First-principles data

formula; symmetry; system; method; remark; result
Cd7S2Te5; R3m; Cu_Cd (site 6 of 7), 1 out of 21; DFT-HSE06; -; calculated energy gap between occupied and unoccupied states 0.000 eV
SrRu2O6; P-31m; P_O, 1 out of 18; BEEF-vdW; -; calculated energy gap between occupied and unoccupied states 0.000 eV
Zr2TiS6; P-3m1; V_Ti^0, 36-atom supercell; r2SCAN+D3(BJ); doubtful: the moment doesn't fit the electron count, so bands are partly filled on this k-mesh; calculated energy gap between occupied and unoccupied states 0.000 eV
Li2YBiTe4; P2/m; Ti_Bi, 1 out of 4; DFT (LDA); -; calculated energy gap between occupied and unoccupied states 0.000 eV
In2GeTe; I-42d; As substituting for Ge, 1 in 8; DFT-r2SCAN; -; calculated energy gap between occupied and unoccupied states 0.000 eV
MgMnCo3O8; C2; -; PBEsol0; -; "calculated energy gap between occupied and unoccupied states 2.873 eV; max. atomic spin moment m_s 2.989 μ_B"
GaAl3P3Sb; P3m1; -; WC; -; calculated energy gap between occupied and unoccupied states 0.000 eV
stannite Cu2CdGeTe4; -; -; evGW0@r2SCAN; -; calculated energy gap between occupied and unoccupied states 0.286 eV
SnGeSeTe; P3m1; I_Se (site 2 of 3), 1 out of 9; DFT-PBEsol; -; calculated energy gap between occupied and unoccupied states 0.000 eV
CaSn3S4; Cmmm; P_S (next to 2 Ca and 4 Sn), 1 out of 16; DFT-PBEsol; -; calculated energy gap between occupied and unoccupied states 0.000 eV
Al4NP3; R3m; Si_P (site 3 of 3), 1 out of 12; DFT-HSE06; -; calculated energy gap between occupied and unoccupied states 0.000 eV
W2S3Te; P2/m; Te_W^0 (next to 5 S and 1 Te), 24-atom supercell; LAK; doubtful: the moment doesn't fit the electron count, so bands are partly filled on this k-mesh; calculated energy gap between occupied and unoccupied states 0.000 eV
TiAgF6; P-1; -; DFT-HSE06; -; "calculated energy gap between occupied and unoccupied states 2.539 eV; max. atomic spin moment m_s 0.702 μ_B"
Ga4AlP2Sb3; R3m; Cd substituting for Ga (site 3 of 4), 1 in 16; optB86b-vdW; -; calculated energy gap between occupied and unoccupied states 0.000 eV
CuCdAlS3; Cm; V_Cd^0, 36-atom supercell; Hartree-Fock; -; calculated energy gap between occupied and unoccupied states 5.052 eV
BiBr; P-1; Se_Bi (site 3 of 4), 1 out of 16; rVV10; -; calculated energy gap between occupied and unoccupied states 0.000 eV